DFT results

PET-MAD-S 1.6 (machine-learned potential) predicts that BaMgHg2Al2 (P-3m1) has a compression modulus of 53 GPa.

MACE-MPA-0 (machine-learned potential) predicts that Co3GeAl2 (P4/mmm) has a compression modulus of 194 GPa.